At the r²SCAN+rVV10 level, a freestanding HfO₂ membrane with (110) faces and 5 cation layers, derived from the monoclinic P21/c polymorph (bare) (remark: not checked against measurements) shows a σ_surf along the 5.25 Å cell vector (tension-positive convention) of -0.43 N/m, a surface stress component perpendicular to the 5.25 Å axis (positive in tension) of 4.36 N/m and a magnitude of the surface shear stress along the 5.25 Å cell edge of 0.08 N/m.